DFT results

| crystal | symmetry | system | method | remark | result |
|---|---|---|---|---|---|
| Cd₂MgSeTe₂ | P3m1, no. 156 | +2% biaxial strain in the (0001) plane | SevenNet-l3i5+D3(BJ) (machine-learned potential) | - | strain energy per atom 5.339 meV/atom; mean in-plane normal stress in the tension-positive convention 1.316 GPa |
| MoS₃SeW | P3m1, no. 156 | -1.6% biaxial strain in the (0001) plane | PBE+D3(BJ) | - | strain energy per atom 8.409 meV/atom; mean in-plane normal stress in the tension-positive convention -4.674 GPa |
| Bi₂SeTe₂ | - | nanosheet, +1% biaxial strain in its plane | DFT-PBEsol | - | strain energy per atom 1.436 meV/atom; average in-plane stress σ2D (+ tensile, − compressive) 0.748 N/m |
| ordered Sn₀.₅Ge₀.₅O₂ | I4₁md, no. 109 | +3% biaxial strain in the (001) plane, other dimensions held | PET-MAD-S 1.6 (machine-learned potential) | - | strain energy per atom 22.72 meV/atom; mean in-plane normal stress in the tension-positive convention 10.28 GPa |
| AlGaLi₂O₄ | C2/m, no. 12 | +1% biaxial strain in the (001) plane | DFT (r2SCAN) | - | strain energy per atom 1.251 meV/atom; mean in-plane normal stress in the tension-positive convention 2.813 GPa |
| ordered GaTe₀.₅Se₀.₅ | R3̄m, no. 166 | +1% biaxial strain in the (11-20) plane | PET-OMat-S (machine-learned potential) | - | strain energy per atom 0.916 meV/atom; mean in-plane normal stress in the tension-positive convention 0.612 GPa |
| SiO2 | Fd-3m | +2.4% uniaxial strain along [001] | Vashishta (force field) | - | strain energy per atom 1.440 meV/atom; uniaxial tensile stress (negative in compression) 1.119 GPa |
| Li2TaNbO6 | R-3 | -1.2% uniaxial strain along [0001] | DFT-PBEsol | - | strain energy per atom 1.107 meV/atom; uniaxial tensile stress (negative in compression) -2.563 GPa |
| ordered Ta₀.₅Nb₀.₅C | P4/mmm, no. 123 | +0.75% biaxial strain in the (110) plane | SevenNet-l3i5 (machine-learned potential) | - | strain energy per atom 2.833 meV/atom; mean in-plane normal stress in the tension-positive convention 5.266 GPa |
| Mo₄SSe₃Te₄ | Pm, no. 6 | -0.8% uniaxial strain along [010] | rev-vdW-DF2 | - | strain energy per atom 0.665 meV/atom; uniaxial tensile stress (negative in compression) -1.156 GPa |
| Al₄F₃N₃ | C2, no. 5 | -2% biaxial strain in the (001) plane | DFT-PBE | doubtful | strain energy per atom 10.72 meV/atom |
| ordered MgSe₀.₇₅S₀.₂₅ | Pm3̄m, no. 221 | +3.6% shear strain between [001] and [110] | SevenNet-l3i5+D3(BJ) (machine-learned potential) | - | strain energy per atom 3.206 meV/atom; shear stress component 1.481 GPa |